formula & symmetry & method & remark & result \\
\hline
OsSbTa & F$\bar{4}$3m & DFT-PBEsol & - & electron effective mass 0.31 m0 \\
BaSr2RhO5 & Immm & DFT-PBEsol & doubtful & isotropic shear modulus μ (Hill approximation) 57.65 GPa; VRH Young's modulus 149.1 GPa; ν$_{VRH}$ 0.293; v$_L$ (polycrystal) 5.626 km s⁻¹; S-wave velocity of the polycrystalline material 3.044 km s⁻¹; Debye temperature from elastic wave velocities 412.9 K \\